hybrid DFT (HSE06) gives La2AlIn3Te6 in Cm (remark: doubtful: it includes the strain energy of another functional's geometry) an energy of formation of -0.9 eV per atom.
PET-OMAD-S (machine-learned potential) predicts that Li3SbSe4 in I-42m has an energy of formation of -0.7 eV per atom.
PET-OMat-S (machine-learned potential) predicts that TiAuZn in P4mm has an energy of formation of -0.3 eV per atom.
vdW-DF2 gives TiZr2 in I4/mmm an energy of formation of 0.1 eV per atom.
WC gives AuInS2 in R-3m an energy of formation of -0.4 eV per atom.
DFT (PBEsol) predicts that SrCaLi2P2 in P-3m1 has an energy of formation of -1.0 eV per atom.
DFT (r2SCAN) gives InAl2BAs4 in Amm2 an energy of formation of -0.2 eV per atom.
DFT (r2SCAN) gives Ca2PbSnO6 in P21/c an energy of formation of -2.2 eV per atom.
r2SCAN+D3(BJ) gives AgSbSn in Pmc21 (remark: doubtful: it includes the strain energy of another functional's geometry) an energy of formation of 0.1 eV per atom.
r2SCAN+rVV10 predicts that LaIrSb in P63/mmc has an energy of formation of -0.9 eV per atom.
SCAN+rVV10 gives Sr2RuBO6 in Fm-3m (remark: not the ground state) an energy of formation of -2.1 eV per atom.
DFT (LDA) gives KLiO in Cmce an energy of formation of -1.7 eV per atom.